Calculated properties

With r2SCAN, we obtain for a Ga atom (bonded to 4 O; 3.73 Å from the defect) at an O vacancy holding one H (charge -1; as H on metal; the missing O was bonded to 2 Ga and 1 Zn; nearest metals Ga at 1.9 Å, Zn at 2.5 Å, Ga at 2.9 Å, Ga at 3.1 Å and In at 3.6 Å) in InGaZnO₄ in the amorphous state (remark: such values missed their lab check; a learned potential made the glass; metals trap two of the electrons, and in HSE06 such forms are almost never as stable as charge +1; includes a lasting rearrangement of the glass) a gallium-71 quadrupolar coupling C_Q of 11.5 MHz and an EFG asymmetry parameter η of 0.12.
Calculations on a Ga atom (bonded to 4 O; 2.56 Å from the defect) at interstitial H (charge -1; as H on metal; nearest metals Ga at 1.6 Å, Ga at 2.3 Å, Ga at 2.6 Å, Ga at 2.7 Å and Ga at 3.1 Å) in Ga₂O₃ in the amorphous state with r2SCAN (remark: such values missed their lab check; a learned potential made the glass; usually not the lowest form at this charge; includes a lasting rearrangement of the glass) yield a gallium-71 quadrupolar coupling C_Q of -7.3 MHz and an EFG asymmetry parameter η of 0.32.
With LAK on r2SCAN geometries, we obtain for a Ga atom (bonded to 4 O at 1.84 to 1.86 Å) in amorphous 1:3:2 indium-gallium-zinc oxide (defect-free, melt-quenched sample 4) (remark: such values missed their lab check; a learned potential made the glass) a gallium-71 quadrupolar coupling C_Q of 7.2 MHz.